Computed values

Mn4GeSe8 (R-3m) | DFT (r2SCAN) | 3d orbital population per Mn atom (occupied states) 5.3 | manganese 3d band centre (filled states only, Fermi level at zero) -3.62 eV | 4s orbital population per Ge atom (occupied states) 1.8 | germanium 4s band centre (filled states only, Fermi level at zero) -7.40 eV | 4p orbital population per Ge atom (occupied states) 2.0 | 4p orbital population per Se atom (occupied states) 4.6
Mg2ZnSi2 (P-1) | DFT (r2SCAN) | 3d orbital population per Zn atom (occupied states) 10 | zinc 3d band centre (filled states only, Fermi level at zero) -8.13 eV | 3p orbital population per Si atom (occupied states) 3.9 | silicon 3p band centre (filled states only, Fermi level at zero) -3.47 eV
Ag2Au3In (Pmmn) | DFT (r2SCAN) | 5p orbital population per In atom (occupied states) 2.6 | indium 5p band centre (filled states only, Fermi level at zero) -3.78 eV
YSb4Te7 (P-3m1) | r2SCAN+rVV10 | 5p orbital population per Te atom (occupied states) 4.3 | tellurium 5p band centre (filled states only, Fermi level at zero) -3.58 eV